GaCdBaCsTe4 in #15
functional: HSE06
ΔEf: -1.0 eV per atom

Li2HfPt3Be12 in Imm2
functional: PBEsol
ΔEf: -0.5 eV per atom

BeCu in #166
functional: PBEsol
ΔEf: -0.1 eV per atom

Ba4SrSn5O15 in P4/mmm
functional: r2SCAN
ΔEf: -2.5 eV per atom

MoTi2C2N in #164
functional: r2SCAN
ΔEf: -1.0 eV per atom

LiPo4Te3 in #55
functional: r2SCAN+rVV10
ΔEf: -0.2 eV per atom

Ba2CsBr5 in #63
functional: HSE06
ΔEf: -2.3 eV per atom

Pt4CaBa in #191
functional: r2SCAN
ΔEf: -0.8 eV per atom